DFT results

DFT (r2SCAN) run on Σ59 (3 3 10)[1-10] symmetric tilt grain boundary in bcc Mo finished: d_min(Mo-Mo) = 2.46 angstrom